{"compound": "Bi_5 on clean TiC(100)", "system": "most stable of the structures adsorbed flat", "method": "r²SCAN+rVV10", "shortest Bi-Bi distance within the cluster [Å]": 3.17, "shortest distance to a surface C atom [Å]": 2.26, "net Bader charge on the cluster [e]": 0.64, "net Hirshfeld spin moment on the cluster [μB]": 0.0, "adhesion energy against the free cluster frozen in this shape (positive if bound) [eV]": 9.64}
{"compound": "Bi_4 on clean RuO2(110)", "system": "most stable three-dimensional or standing geometry", "method": "DFT-PBEsol", "remark": "the slab's magnetism may be an artefact", "shortest Bi-Bi distance within the cluster [Å]": 2.97, "shortest distance to a surface O atom [Å]": 2.17, "net Bader charge on the cluster [e]": 1.75, "net Hirshfeld spin moment on the cluster [μB]": 0.0, "adhesion energy against the free cluster frozen in this shape (positive if bound) [eV]": 4.41}
{"compound": "a 3-atom Bi cluster on bare C54-TiSi2(001)", "system": "lowest form found, including any reaction with the surface", "method": "r²SCAN+rVV10", "remark": "it reacts with the surface, and a lower structure may well be missing; the thin slab distorts; the surface is metastable, as it has a lower form", "shortest Bi-Bi distance within the cluster [Å]": 3.22, "shortest distance to a surface Si atom [Å]": 2.66, "net Bader charge on the cluster [e]": -0.77, "net Hirshfeld spin moment on the cluster [μB]": 0.0, "adhesion energy against the free cluster frozen in this shape (positive if bound) [eV]": 7.95}